First-principles data

Ge(111), with one H on each top Ge atom, etch step (*Ge)Si(OH)3 + HF(g) + H2O(g) → *GeH + H2O(g) + SiF(OH)3(g) (HF breaking the last Si-Ge back bond, with H2O as the proton's relay), 1.25 nm² cell; HSE06-D3(BJ)//r2SCAN+rVV10 (remark: r2SCAN+rVV10 missed its lab check on barriers); E(TS) − E(adsorbed reactants): 1.23 eV; barrier height relative to the separated reactants: 0.20 eV; activation energy of the reverse reaction starting from the adsorbed products: 1.79 eV
α-cristobalite SiO₂(101) slab with 4.9 single Si–OH groups per square nanometer of surface, reaction O-H* + Si(OEt)4 + H2O → O-Si(OEt)3* + EtOH + H2O (first ligand exchange), 1.63 nm² supercell; RPBE//r2SCAN+rVV10 (remark: r2SCAN+rVV10 missed its lab check on barriers; a higher saddle may lie on the way); E(TS) − E(adsorbed reactants): 1.49 eV; ETS relative to the separated reactants: 1.29 eV; reverse barrier height measured from the adsorbed product state: 1.75 eV
GaN(0001) with three quarters of the topmost Ga atoms bearing OH and the remaining quarter bearing H₂O, reaction O-H* + AlMe3 → O-AlMe2* + CH4 (first ligand exchange), 1.05 nm² surface cell; r2SCAN+rVV10 (remark: this method missed its lab check on barriers; other bonds change too; the polar slab has an unscreened field); surface reaction barrier from the adsorbed reactant, E_act: 0.35 eV
slab of Si(110) whose top-layer atoms are each capped with one F, etch step H(g) → H (on the site's own Si), with the surface's Si-Si parted (the first reaction of H• near the Si-Si back bond of (*Si)(*SiF)SiF2; once the site has reacted with 1 F2), 1.25 nm² surface cell; r2SCAN+rVV10 (remark: this method missed its lab check on barriers; another bond may react more easily; no saddle was found; semilocal DFT tends to lower or remove radicals' barriers); activation energy Ea referenced to the path's starting point: 0.00 eV
hydroxylated α-Al2O3(1-102), with 4.1 terminal OH and 4.1 bridging OH per nm², reaction O-H* + SiMe3(NMe2) → O-SiMe3* + HNMe2 (first ligand exchange), 1.22 nm² cell; RPBE//r2SCAN+rVV10 (remark: r2SCAN+rVV10 missed its lab check on barriers; other bonds change too; the saddle may be that of another motion); Ea, largest rise from a local minimum to a saddle point: 0.78 eV; transition state energy with respect to the isolated reactants: 0.92 eV; barrier of the reverse reaction, largest rise from a local minimum to a saddle point: 0.97 eV
β-Si₃N₄ (0001) slab, Si-H coverage 6.0 nm⁻² and NH coverage 6.0 nm⁻², etch step (*N)2(*NH)SiH + HF(g) → (*N)2(*NH)SiF + H2(g) (HF replacing H), 1.50 nm² surface cell; HSE06-D3(BJ)//r2SCAN+rVV10 with a ωB97M-V cluster correction (remark: r2SCAN+rVV10 missed its lab check on barriers); E(TS) − E(adsorbed reactants): 1.73 eV; barrier height relative to the separated reactants: 1.27 eV; activation energy of the reverse reaction starting from the adsorbed products: 2.87 eV
amorphous HfO₂ film surface carrying 6.7 fluorine atoms per nm², ligand transfer F* + SiCl3(CH3) → Cl* + SiFCl2(CH3), which hands Cl to a top Hf atom (originally bonded to 5 F and 1 O), 1.19 nm² surface cell; ωB97M-V//r2SCAN+rVV10 (remark: r2SCAN+rVV10 missed its lab check on barriers; one patch of a glass that a learned potential made; the barrier may be largely the molecule's release from another site; the surface is metastable, as it has a lower form); forward activation barrier starting from the adsorbed reactant: 0.85 eV; TS energy relative to separated reactants: 0.05 eV; activation energy of the reverse reaction, measured from the adsorbed products: 0.88 eV; Ea,overall (largest rise from any state to a later one, incl. desorption): 0.85 eV
Nb₂O₅ glass, reaction Nb-O + CH3OH → Nb-OCH3 + H-O of one molecule with one Nb-O bond, representative scissile bond of 2.05 Å, attacked Nb center 7-fold coordinated by O, departing O 2-fold by Nb with a bond angle of 110°; r2SCAN+rVV10 (remark: barely checked against measurements; a learned potential made the glass; other bonds change too; probably about 0.2 eV too low, to judge by coupled cluster on molecules; the search is unsure in glasses with a metal; includes the molecule's move from another atom, where it may react more easily; the attacked bond doesn't fully break); ETS − E(lowest state of the molecule beside the bond): 1.34 eV
fluorinated (111) facet of bixbyite In₂O₃ carrying 3.4 F per square nanometre, ligand transfer F* + SiHCl(CH3)2 → Cl* + SiHF(CH3)2, which hands Cl to a top In atom (originally bonded to 3 O and 3 F), 1.78 nm² surface cell; HSE06-D3(BJ)//r2SCAN+rVV10 (remark: r2SCAN+rVV10 missed its lab check on barriers; the reagent may bind far more strongly at the surface's O); forward activation barrier starting from the adsorbed reactant: 0.78 eV; Ea,overall (largest rise from any state to a later one, incl. desorption): 0.78 eV
otherwise clean InP(111)A-2×2, reaction H2(g) + Cl* → H* + HCl(g) (exchange with a surface group; the molecule's H atom bonds to the surface group's Cl atom, and the rest of the molecule stays on the surface) at a surface In atom, a neighbouring P bears H, 1.80 nm² cell; HSE06-D3(BJ)//r2SCAN+rVV10 (remark: not checked against measurements; the products lie above the transition state; the saddle covers only part of the step); energy barrier measured from the start of the path: 0.43 eV; transition state energy with respect to the isolated reactants: 0.33 eV; Ea,overall incl. desorption (largest energy increase from any state to a later one): 1.41 eV
GaP(001) in its 2×4 mixed-dimer structure, otherwise bare, reaction H2(g) + Cl* → H* + HCl(g) (exchange with a surface group; the molecule's H atom bonds to the surface group's Cl atom, and the rest of the molecule stays on the surface) at a surface Ga atom, one P neighbour carrying H, 2.36 nm² slab cell; HSE06-D3(BJ)//r2SCAN+rVV10 (remark: not checked against measurements); E(TS) − E(adsorbed reactants): 1.19 eV; ETS relative to the separated reactants: 1.12 eV; Ea,rev from an intermediate: 0.38 eV
α-AlF₃(011̄2) at the pentacoordinated surface site, ligand transfer F* + SiBr4 → Br* + SiFBr3, which hands Br to a top Al atom (originally bonded to 5 F), 1.92 nm² surface cell; ωB97M-V//r2SCAN+rVV10 (remark: r2SCAN+rVV10 missed its lab check on barriers); forward activation barrier starting from the adsorbed reactant: 0.15 eV; TS energy relative to separated reactants: -0.54 eV; reverse barrier (from the adsorbed state): 0.14 eV
AlN(0001) with co-adsorbed H on surrounding sites, reaction H2(g) + C2H5* → H* + C2H6(g) (exchange with a surface group; the molecule's H atom bonds to the surface group's C atom, and the rest of the molecule stays on the surface) at a surface Al atom, θ_H = 0.75 ML, neighbouring Al site occupied by H, cell area 1.00 nm²; r2SCAN+rVV10 (remark: not checked against measurements; a higher saddle may lie on the way); surface reaction barrier from the adsorbed reactant, E_act: 0.90 eV; transition state energy with respect to the isolated reactants: 0.50 eV
Ge(001) surface with a 2×1 surface unit cell and H termination, reaction GaCl3(g) + H* → GaCl2* + HCl(g) (exchange with a surface group; the two bonds swap partners) at a surface Sn atom next to Ge, 2.56 nm² surface cell; RPBE//r2SCAN+rVV10 (remark: not checked against measurements); surface reaction barrier from the adsorbed reactant, E_act: 0.76 eV; transition state energy with respect to the isolated reactants: 0.76 eV; reverse reaction barrier relative to the adsorbed product state: 0.65 eV
bare c(4×4)β-reconstructed GaAs(001) surface, reaction CCl4(g) → CCl3* + Cl* (dissociative adsorption) at the two atoms of one dimer (bare As and bare As), for the centre dimer of a block in a cell of 1.28 nm²; r2SCAN+rVV10 (remark: this method missed its lab check on barriers; its electronic state is in doubt; the path was followed in a higher electronic state; the saddle may be that of another motion); surface reaction barrier from the adsorbed reactant, E_act: 1.14 eV; transition state energy with respect to the isolated reactants: 0.73 eV; ΔE‡_rev: 0.88 eV; ΔE‡_overall, largest rise from any state to a subsequent one: 1.14 eV
clean InAs(001)-β2(2×4), reaction GaCl3(g) → GaCl2* + Cl* (dissociative adsorption; GaCl2 goes to the As atom and Cl to the In atom) at a threefold atom at the trench's edge and the dimer atom that it bears (bare In and bare As), 2.96 nm² surface cell; r2SCAN+rVV10 (remark: this method missed its lab check on barriers; a lower path may exist); surface reaction barrier from the adsorbed reactant, E_act: 0.63 eV; transition state energy with respect to the isolated reactants: -1.13 eV; ΔE‡_rev: 0.03 eV
a-InGaZnO₄ (6.9 OH/nm²), reaction OH* + EtSH → SEt* + H2O (surface group's replacement), 1.16 nm² supercell; HSE06-D3(BJ)//r2SCAN+rVV10 (remark: not checked against measurements; one patch of a glass that a learned potential made); E(TS) − E(adsorbed reactants): 0.29 eV; ETS relative to the separated reactants: -0.47 eV; reverse barrier height measured from the adsorbed product state: 0.40 eV
diamond(100)-(2×1), with one H on each dimer atom, etch step (*C)CH3 + H(g) → *C• + CH4(g) (H• breaking the last C-C back bond; once the site has reacted with 2 H2), 1.01 nm² cell; RPBE//r2SCAN+rVV10 (remark: r2SCAN+rVV10 missed its lab check on barriers; semilocal DFT tends to lower or remove radicals' barriers); forward activation barrier starting from the adsorbed reactant: 0.32 eV; TS energy relative to separated reactants: 0.40 eV; activation energy of the reverse reaction, measured from the adsorbed products: 4.95 eV; Ea,overall (largest rise from any state to a later one, incl. desorption): 0.40 eV
adsorbate-free β-Mo₂N(001), etch step *NH + HCl(g) → Cl (on 2 Mo) + *NH-H (HCl splitting its H-Cl bond; once the site has reacted with 1 HCl), 1.44 nm² surface cell; r2SCAN+rVV10 (remark: not checked against measurements; a barrierless path may exist; a higher saddle may lie on the way; a lower path may exist; r2SCAN+rVV10's magnetism here may be an artefact; the saddle covers only a later part of the step; the surface is metastable, as it has a lower form); energy barrier from the start of the reaction path: 1.32 eV; TS energy relative to separated reactants: -1.16 eV
4H-SiC(0001), with one H on each top Si atom, etch step (*C)3Si• + CH3Cl(g) → (*C)3SiCl + CH3(g) (the dangling bond taking Cl from CH3Cl), 0.98 nm² cell; rev-vdW-DF2//r2SCAN+rVV10 (remark: r2SCAN+rVV10 missed its lab check on barriers; on the hexagonally stacked one of this polytype's two terraces; semilocal DFT tends to lower or remove radicals' barriers); E(TS) − E(adsorbed reactants): 0.06 eV; barrier height relative to the separated reactants: -0.15 eV; activation energy of the reverse reaction starting from the adsorbed products: 0.89 eV; effective activation energy Ea,eff (largest rise from any state to any subsequent state, desorption included): 0.10 eV
clean Si(001)-2×1, reaction SiH2Cl2(g) → SiHCl2* + H* (dissociative adsorption; SiHCl2 goes to the Sb atom and H to the Si atom) at the two atoms of one dimer (bare Si and bare Sb), 2.36 nm² cell; RPBE//r2SCAN+rVV10 (remark: r2SCAN+rVV10 missed its lab check on barriers; a bare dimer is flat rather than buckled in some state; a lower path may exist; the saddle covers only part of the step); surface reaction barrier from the adsorbed reactant, E_act: 0.35 eV; transition state energy with respect to the isolated reactants: 0.52 eV
Na₂Si₂O₅ glass, reaction Si-O + HF → Si-F + H-O of one molecule with one Si-O bond, mean value for 3 representative bonds; r2SCAN on r2SCAN+rVV10 geometries (remark: barely checked against measurements; a learned potential made the glass; probably about 0.2 eV too low, to judge by coupled cluster on molecules; the search is unsure in glasses with a metal; includes the molecule's move from another atom, where it may react more easily; at some sites a higher saddle may lie on the way); ETS − E(lowest state of the molecule beside the bond): 1.50 eV
clean rutile GeO₂(110) surface, etch step CH2F2(g) → CH2F (on 1 O) + F (on 1 Ge) (CH2F2 breaking its C-F bond), 1.07 nm² surface cell; r2SCAN+rVV10 (remark: not checked against measurements; sensitive to the slab's thickness); E(TS) − E(adsorbed reactants): 1.26 eV; barrier height relative to the separated reactants: 0.41 eV; backward activation energy Ea,b: 2.44 eV; effective activation energy Ea,eff (greatest rise from any state to any later state): 1.26 eV